Computed values

bare W(110), C atom (bonded to 3 H and N, and to W of the surface) of intact adsorbed Ta(NMe2)5, coverage 0.88 per nm²
functional: PBEsol ΔSCF on r2SCAN+rVV10 geometries
remark: not checked against measurements; partly dissociated, with a bond stretched by over 18%; at best metastable, as a reacted form is lower
C 1s binding energy plus the adsorbate-free surface's work function, minus the 1s binding energy of C bonded to 3 H and N in gas-phase Ta(NMe2)5: -0.44 eV